First-principles data

NiGeO3 (R-3, #148); rigid-ion Morse (force field) (remark: without LO-TO splitting); highest Γ-point phonon frequency: 869 cm⁻¹
Na6CdGe2 (C2/m, #12); PBEsol (remark: without LO-TO splitting); highest Γ-point phonon frequency: 211 cm⁻¹
Mn6Co5Ni (Immm); MEAM (force field) (remark: without LO-TO splitting); highest Γ-point phonon frequency: 270 cm⁻¹
Co4Zn (I4/m); MACE-MPA-0 (machine-learned potential) (remark: without LO-TO splitting); highest Γ-point phonon frequency: 229 cm⁻¹
MnPtCuAl (F-43m, #216); r2SCAN (remark: without LO-TO splitting); highest Γ-point phonon frequency: 271 cm⁻¹
Ca3Ni2Sn4 (C2/m, #12); PBEsol (remark: without LO-TO splitting); highest Γ-point phonon frequency: 236 cm⁻¹
Cs2SrSn2S4 (C2/m, #12); LDA (remark: without LO-TO splitting); highest Γ-point phonon frequency: 295 cm⁻¹
CoPt5 (Cmmm); PBEsol (remark: without LO-TO splitting); highest Γ-point phonon frequency: 202 cm⁻¹
Au4Ag3In2 (C2/m, #12); PBEsol (remark: without LO-TO splitting); highest Γ-point phonon frequency: 147 cm⁻¹
Mo3Co2NiSi3 (P3m1, #156); PBEsol (remark: without LO-TO splitting); highest Γ-point phonon frequency: 368 cm⁻¹
Zn2HfO4 (Pbam); PBEsol (remark: without LO-TO splitting); highest Γ-point phonon frequency: 693 cm⁻¹
AgCu8 (R-3, #148); PET-MAD-S 1.6 (machine-learned potential) (remark: without LO-TO splitting); highest Γ-point phonon frequency: 225 cm⁻¹
Zr6MoAg (C2/m, #12); PBEsol (remark: doubtful: it relaxed to a cell whose proportions differ from the given one's by over 8%; without LO-TO splitting); highest Γ-point phonon frequency: 189 cm⁻¹
BaSrSi (Pnma, #62); PET-OMat-S+D3(BJ) (machine-learned potential) (remark: without LO-TO splitting); highest Γ-point phonon frequency: 219 cm⁻¹
SrCaNCl (R3m, #160); PET-OMAD-S (machine-learned potential) (remark: without LO-TO splitting); highest Γ-point phonon frequency: 412 cm⁻¹
HfTeH2 (R3m, #160); SevenNet-l3i5 (machine-learned potential) (remark: without LO-TO splitting); highest Γ-point phonon frequency: 1315 cm⁻¹
Cd2Zn3S2Se3 (Imm2, #44); PBEsol (remark: without LO-TO splitting); highest Γ-point phonon frequency: 297 cm⁻¹
Hf2ZrNbN4 (I-4m2); PBEsol (remark: without LO-TO splitting); highest Γ-point phonon frequency: 551 cm⁻¹
Ni2CuIn2 (P3m1, #156); SevenNet-0 (machine-learned potential) (remark: without LO-TO splitting); highest Γ-point phonon frequency: 229 cm⁻¹
ordered Zr0.8Ti0.2N (I4/m, #87); MACE-MPA-0 (machine-learned potential) (remark: without LO-TO splitting); highest Γ-point phonon frequency: 496 cm⁻¹
Sr3InO (P63/mmc, #194); PBEsol (remark: without LO-TO splitting); highest Γ-point phonon frequency: 402 cm⁻¹
Ti7Ni6 (R-3m, #166); MEAM (force field) (remark: without LO-TO splitting); highest Γ-point phonon frequency: 336 cm⁻¹
Fe2CuAl3 (P4/mmm, #123); PBEsol (remark: without LO-TO splitting); highest Γ-point phonon frequency: 380 cm⁻¹
Zr6GeSb2 (P-62m, #189); PBEsol (remark: without LO-TO splitting); highest Γ-point phonon frequency: 283 cm⁻¹